Computed values

Crystal  System  Method  Remark  Thermochemical threshold E_th(0 K) [eV]
e + Cu(OAc)2 → OAc + Cu(OAc)+ + 2e (dissociative ionization, gas phase)  -  ωB97M-V//ωB97X-D3(BJ)  not checked against measurements  12.12
gas-phase dissociative electron attachment e⁻ + ZnF(acac) → ZnF⁻ + acac  acac: acetylacetonato  ωB97M-V//ωB97X-D3(BJ)  not checked against measurements  2.10
the gas-phase ion-pair formation e⁻ + AlHPh → AlPh⁺ + H⁻ + e⁻  -  r2SCAN-D4//ωB97X-D3(BJ)  not checked against measurements  8.85
the gas-phase dissociative electron attachment e⁻ + GeH(CF3) → GeH⁻ + CF3  -  r2SCAN-D4//ωB97X-D3(BJ)  not checked against measurements  1.15
gas-phase ion-pair formation e⁻ + Zr(NHMe)4 → Zr(NHMe)3⁺ + NHMe⁻ + e⁻  -  B2GP-PLYP-D3(BJ)//ωB97X-D3(BJ)  not checked against measurements  8.93
gas-phase dissociative ionization e⁻ + acnac → CH3C(O)CHC(CH3)NCH2⁺ + H + 2 e⁻  parent molecule: the neutral radical of the 4-methylamino-3-penten-2-onato ligand  B2GP-PLYP-D3(BJ)//ωB97X-D3(BJ)  not checked against measurements  9.86
dissociative electron ionisation of an isolated CHFClI molecule giving neutral CHFCl, I⁺ and 2 outgoing electrons  -  CCSD(T)//ωB97X-D3(BJ)  -  12.30
the gas-phase dissociative ionization e⁻ + MoCl3Br → MoCl3 + Br⁺ + 2 e⁻  -  PBE0-D3(BJ)//ωB97X-D3(BJ)  not checked against measurements  14.60
the gas-phase dissociative electron attachment e⁻ + MoClBr → MoBr⁻ + Cl  -  CCSD(T)//ωB97X-D3(BJ)  not checked against measurements  2.52
Hf(SiH3)Cl2 + Cl⁻ channel of DEA to gaseous Hf(SiH3)Cl3  -  r2SCAN-D4//ωB97X-D3(BJ)  not checked against measurements  1.90
the gas-phase dissociative electron attachment e⁻ + BCl(OiPr) → BCl + OiPr⁻  -  B2GP-PLYP-D3(BJ)//ωB97X-D3(BJ)  not checked against measurements  2.58
gas-phase dissociative electron attachment e⁻ + GeHMe3 → GeHMe2 + CH3⁻  -  r2SCAN-D4//ωB97X-D3(BJ)  not checked against measurements  3.27